DFT results

[HSE06] SrCa(SO4)2 (P-1): formation enthalpy = -2.3 eV atom⁻¹
[HSEsol] Ca7ZnO8 (calcium zinc oxide) (P4/mmm): formation enthalpy = -2.9 eV atom⁻¹